First-principles data

formula, symmetry, system, theory, remark, result
BiSeCl, Pnma, "(010) surface, 4.2 Å film", PBE, -, electron affinity 3.52 eV
InGaSeTe, "P3m1, trigonal", "freestanding sheet, 2 layers", HSE06, -, calculated smallest direct gap 1.881 eV
Ta₂Nb₂CN₃, "C2/m, monoclinic", -, r2SCAN, doubtful: it includes the strain energy of another functional's geometry, formation energy -1.08 eV per atom
La₂Ni₂In(100), "P4/mbm, tetragonal", 3.8 Å film, PBE, -, work function 2.32 eV
Hf2Ti4SiGeO16, I222, -, PBE, doubtful, electron effective mass 0.93 electron masses
NbW2S6, Cm, "sheet, 2 layers", r2SCAN, -, density of states within about 0.2 eV of the Fermi level 0.309 states/eV per atom
In2GaSe4, -, "neutral In vacancy (4-fold site) in a sheet, 28-atom cell, from the pure elements", revPBE, doubtful: it includes the strain energy of another functional's geometry, formation energy -0.54 eV
Ta₃N₅, -, "(001) slab, about 10 Å thick, with V for the outermost Ta", PBEsol, -, mean distance to the nearest neighbour 1.906 Å; height between the outermost atoms 8.665 Å; distance from a replaced site to the nearest atom of the rest of the film 1.666 Å
Mo, "Im3̄m, cubic", -, PBE, -, density of states within about 0.2 eV of the Fermi level 0.623 states/eV per atom; mean Fermi velocity 8.030 10⁵ m/s
tetragonal CuZr₂(110), -, 9.0 Å film, PBEsol, -, work function 3.90 eV
ordered Sn₀.₅Ge₀.₅S₂, "I4₁/a, tetragonal", "freestanding sheet, 2 layers", PBE+D3(BJ), -, cleavage energy 0.32 J/m²
BAlN₂, -, "(112̄0) slab, about 9 Å thick (on the ordered crystal's own axes)", optB88-vdW, -, electron affinity 2.58 eV